| Formula | Symmetry | Case | Method | Result |
|---|---|---|---|---|
| Ca1 Hf12 Li3 N16 | Im-3m | - | r2SCAN, from the optical spectrum | ωp,intra 5.52 eV |
| Cu1 Lu1 | Pnma | - | r2SCAN+rVV10 | ratio of the two largest principal plasma energies (smaller/larger) 0.93; fraction of incident solar radiation absorbed by a flat surface 36 %; visible light transmittance of a film 10 nm thick 35 % |
| PtAu3H2 | Cmcm | (010) surface | r2SCAN+D4 | surface energy σ 0.21 J m-2 |
| Ga1 Nb3 S6(001) slab | Cm | - | r²SCAN | surface energy σ 0.13 J m-2 |
| Cu1 F6 Ni1 | P-1 | - | r2SCAN+U | ΔEf -1.69 eV/atom |
| Ru2 Sb1 Sc1(331) slab | Fm-3m | - | GGA-PBEsol | work function 3.85 eV |
| V11RuSi4 | I-42m | spin-orbit: if heavy | r²SCAN | ω_log (r2SCAN, with any SOC correction) 27.6 meV; clean-limit λL (r2SCAN, SOC-corrected where applicable) 131 nm; ξ_clean (r²SCAN, incl. spin-orbit coupling correction, if any) 7 nm; relative width of the superconducting gap distribution on the Fermi surface in r2SCAN, with any spin-orbit coupling correction 41 %; electron–phonon coupling constant times mean square phonon energy (r2SCAN, including any spin–orbit correction) 759 meV² |
| Ag1 K1 S3 Th1 | Cmcm | - | r2SCAN+rVV10 | calculated energy band gap 2.83 eV |
| Au3 In1 O6 | C2/m | - | HSE | calculated energy band gap 2.19 eV |
| Al1 O4 V1 | P-1 | - | r²SCAN | mass density 4.25 g cm⁻³; cohesive energy Ec 6.07 eV/atom |
| C1 N10 O6 Sc17 | C2/m | wavelength: 555, thickness: 200 | PBEsol, from the optical spectrum | ωp,intra 3.89 eV |
| As3 Sc4 Se1 | Pm-3m | - | r2SCAN+rVV10 | ΔEf -1.71 eV/atom |
| Si2 Ta1(101) slab | I4/mmm | - | r²SCAN | surface energy σ 2.18 J m-2 |
| CaAl2Si2-type BaMg2As2 | - | carriers: holes | a model fitted to full electron-phonon transport (PBEsol, on bands fitted to HSE06's, with spin-orbit coupling) | peak directionally averaged thermoelectric power factor for holes, predicted by a model fit to full matrix elements 8.3 μW/(cm K²) |
| Al4 Cu3 Si4(130) slab | Ibam | - | r²SCAN | surface energy σ 0.95 J m-2 |
| KSc2Te4 | R-3m | - | r²SCAN | mass density 4.22 g cm⁻³; energy relative to competing phases 45 meV per atom; cohesive energy Ec 3.89 eV/atom; total density of states (TDOS) at EF 0.24 per eV per atom |